Computed values

Compound, System, Theory, Remark, Energy of the molecule beside the bond before it reacts (relative to the free gas and the empty glass) [eV]
Si42C10O64 model of amorphous silicon oxycarbide containing 9 at.% carbon and no hydrogen, "reaction Si-O + HBr → Si-Br + H-O of one molecule with one Si-O bond, one site picked for a low-lying product, d(Si–O) = 1.67 Å, ∠Si–O–Si = 133°, attacked Si bound to 4 O, leaving O to 2 Si", rev-vdW-DF2 on r2SCAN+rVV10 geometries, not checked against measurements; the glass is a bond-switching model, -0.50